- WMoS4, sheet: DFT (PBE) enthalpy of formation -0.86 eV/atom
- CuCrHfSe4 (No. 10), uniaxial strain ε = -1% along [001]: DFT (PBEsol) cell volume per atom 19.4 Å3/atom
- Lu2AlGaO6 (No. 8): DFT (PBEsol) (remark: doubtful) mh* (harmonic average over directions) 1.134 m_0
- IrSi (No. 221), in the CoSi lattice: SCAN average DOS within approximately ±0.2 eV of the Fermi level 0.833 states/eV per atom
- WTaS3Se (P3m1): MACE-MPA-0 (machine-learned potential) (remark: doubtful: it includes the strain energy of another functional's geometry) enthalpy of formation -0.83 eV/atom
- Lu3C2I (No. 164): PET-OMAD-S (machine-learned potential) elastic stiffness c44 52.49 GPa, Poisson's ratio from the Hill-averaged bulk and shear moduli 0.198, aggregate compressional wave velocity VP 4.119 km/s, polycrystalline shear wave velocity 2.528 km/s, Debye temperature ΘD from the average sound velocity 315.1 K
- Zn7S4Se3 (No. 160): Stillinger-Weber (force field) cell volume per atom 21.1 Å3/atom
- PdCuSn8 (No. 21): revPBE enthalpy of formation -0.05 eV/atom